Calculated properties

* Au3HgPt4Zr (Fmm2, #42): MACE-MPA-0 (machine-learned potential) shear modulus (Hill average) 41.74 GPa, Young's modulus (Hill average) 116.4 GPa, highest zone-centre vibration of the computed cell 170.6 cm⁻¹, Poisson's ratio (Hill average) 0.395, longitudinal speed of sound in a polycrystal 3.682 km/s, transverse speed of sound in a polycrystal 1.535 km/s
* MgPdAuZn, (110) film, about 13 Å thick, with Pt for the outermost Au: GGA-PBEsol mean distance to the nearest neighbour 2.642 Å, height between the outermost atoms 11.39 Å, distance from a replaced site to the nearest atom of the rest of the film 2.566 Å
* ZrCu2S3, Se_S center (next to 2 Cu and 2 Zr) in a sheet, on 1 of 18 sublattice sites: HSE12 calculated widest gap near the Fermi level 1.883 eV, calculated gap between filled and empty levels 1.883 eV
* Ag3Y2Ba(110) (P4/mmm, #123), film 5.2 angstroms in thickness: GGA-PBEsol surface energy 0.83 J/m²